Calculated properties

PBEsol run on Lu₃AsSe₃ (space group R3m) finished: energy of formation = -1.48 eV/atom
PBE run on intermetallic MnCoPd₃Pt₃ (space group Pmm2) finished: volume = 14.8 Å³/atom